Simulation summary

BiCmBr₆ (C2, no. 5); r2SCAN+rVV10; other spins edge below the valence band top 0.10 eV; other spins edge above the conduction band bottom 0.49 eV
Mn6O11F (Cm); r2SCAN+U; other spins edge below the valence band top 0.79 eV; other spins edge above the conduction band bottom 0.14 eV
Fe₅Nb(PO₄)₆ (P1, no. 1); r2SCAN+U; other spins edge below the valence band top 0.45 eV; other spins edge above the conduction band bottom 0.19 eV
Cs₂Li₂NiF₆ (C2/m, no. 12); r2SCAN+U; other spins edge below the valence band top 0.13 eV; other spins edge above the conduction band bottom 1.94 eV